DFT results

crystal & space group & case & theory & remark & result \\
\hline
AuCu$_{2}$Ni$_{6}$Sn$_{3}$ & Immm & -2% (100) biaxial strain & DFT-PBEsol & - & maximum first-shell bond length around copper 2.867 angstrom; perpendicular strain ε$_{⊥}$ along the (100) normal 2.126 % \\
ordered ZnSe$_{0.5}$Te$_{0.5}$ & P$\bar{4}$m2 & +0.5% (100) biaxial strain & Stillinger-Weber (force field) & - & mean atomic volume 26 Å³/atom \\
Ba$_{2}$O$_{6}$PbSn & P4/mmm & - & DFT (LDA) & doubtful & density of states within about 0.2 eV of the Fermi energy 0.056 states/eV per atom \\
MgZnTe2 & R3m & - & PET-OMAD-S (machine-learned potential) & without LO-TO splitting & maximum zone-center phonon frequency (no LO-TO splitting) 262 cm⁻¹ \\